Within vdW-DF3-opt1, a neutral S vacancy (site 4 of 4) in NbWS2Se2 (Cm) (24-atom cell) is found to have a density of electronic states g(E) within roughly 0.4 eV on either side of the Fermi level of 0.513 states/eV per atom.
orthorhombic Ir3Rh3TiAl (#69) was studied in HSE, where its calculated Eg equals 0.0 eV.
Within MS1, an isolated sheet of monoclinic TaNi2Te3 (#11) (2 monolayers) is found to have a work function φ of 4.6 eV.
monoclinic Sr3PbCu2O6 (#5) was studied in MACE-MPA-0 (machine-learned potential), where its formation enthalpy equals -1.9 eV atom⁻¹.
Within GGA-PBEsol, P substituting for O (P_{O}) (site 1 of 9) in monoclinic La4LuScO9 (#8) (1 in every 18 substituted) is found to have a net spin magnetisation per cell of 1 μB and a largest local magnetic moment (spin contribution) of 0.471 μB.
trigonal Pt7Pd2 (#162) was studied in LDA, where its density of electronic states g(E) within roughly 0.2 eV on either side of the Fermi level equals 1.896 states/eV per atom.
Within MS1, the (110) facet of orthorhombic CsO (#64) (d_slab = 13.3 Å) (remark: doubtful: it includes the strain energy of another functional's geometry) is found to have a surface energy σ of 0.2 J m-2.
Within r²SCAN, the (100) facet of orthorhombic LaCoAl (#57) (d_slab = 5.6 Å) is found to have a density of electronic states g(E) within roughly 0.2 eV on either side of the Fermi level of 0.738 states/eV per atom.
Within HISS+SOC, the (11-20) facet of hexagonal LiAuC2 (#187) (d_slab = 5.6 Å) is found to have a calculated minimum direct band gap of 2.661 eV.
The (010) facet of fergusonite GdNbO4 (d_slab = 11.0 Å) was studied in GGA-PBEsol, where its valence band maximum below the vacuum level equals 7.0 eV.
tetragonal Sc2LiAl2 (#127) was studied in HSE, where its cell volume per atom equals 20 A^3/atom.
Within AM05, the (111) facet of cubic Ti6Ga2C (#225) (d_slab = 18.7 Å) is found to have a calculated Eg of 0.0 eV.
A neutral vacancy on the As sublattice (V_{As}) (site 5 of 7) in orthorhombic In3GaAl3As7 (#44) (28-site supercell, all Δμ = 0 relative to the elemental phases) was studied in LDA (remark: doubtful: it includes the strain energy of another functional's geometry), where its defect formation energy equals 2.9 eV.
tetragonal Ta5VMo4 (#123) was studied in GGA-PBEsol, where its cell volume per atom equals 16 A^3/atom.
Within AM05, tetragonal MgSc4Zr (#123) is found to have a density of electronic states g(E) within roughly 0.4 eV on either side of the Fermi level of 1.503 states/eV per atom.
The (010) facet of monoclinic InTaO3 (#12) (d_slab = 8.3 Å) was studied in r²SCAN, where its electron affinity equals 2.8 eV.
tetragonal MgZr4Rh5 (#123) was studied in SevenNet-0 (machine-learned potential) (remark: doubtful: it relaxed to a cell whose proportions differ from the given one's by over 8%), where its elastic stiffness constant C44 equals 42.37 GPa, its Poisson's ratio (Voigt–Reuss–Hill average) equals 0.406, its polycrystalline longitudinal sound velocity equals 4.474 km s⁻¹, its transverse wave speed cT in a polycrystalline solid equals 1.780 km s⁻¹ and its Debye temperature from elastic wave velocities equals 229.6 K.
tetragonal RuRhAl2 (#123) was studied in GGA-PBEsol (remark: doubtful: it relaxed to a cell whose proportions differ from the given one's by over 8%), where its density of electronic states g(E) within roughly 0.4 eV on either side of the Fermi level equals 0.449 states/eV per atom, its arithmetic mean of the Voigt and Reuss shear moduli equals 120.8 GPa, its modulus of elasticity (Hill average) equals 305.4 GPa, its elastic stiffness constant C11 equals 364.8 GPa, its elastic stiffness constant C12 equals 142.0 GPa and its elastic stiffness constant C13 equals 139.2 GPa.
Within r²SCAN+SOC, neutral antisite P on the Ga sublattice (P_{Ga}) (site 2 of 7) in rhombohedral Ga7P6As (#160) (42-site supercell, all Δμ = 0 relative to the elemental phases) (remark: doubtful: it includes the strain energy of another functional's geometry) is found to have a defect formation energy of 3.2 eV.
Neutral interstitial C (C_{i}) in orthorhombic VW3N4 (#25) (32-atom host supercell) was studied in r²SCAN, where its largest host-atom relaxation distance equals 0.695 Å.
Within GGA-PBEsol, the (001) facet of orthorhombic HfGeO4 (#18) (d_slab = 11.0 Å) is found to have an electron affinity of 2.3 eV.
Within r²SCAN, the (010) surface of MgNiSi (Pnma) (9.9 Å film) is found to have a work function φ of 4.4 eV.
Within GGA-PBEsol, the (10-10) surface of Ti3MoAl2 (P-3m1) (7.7 Å film) is found to have a density of electronic states g(E) within roughly 0.2 eV on either side of the Fermi level of 0.963 states/eV per atom.
The (010) facet of monoclinic AgIn2Te3I (#8) (d_slab = 4.4 Å) was studied in AM05, where its valence band maximum below the vacuum level equals 4.8 eV.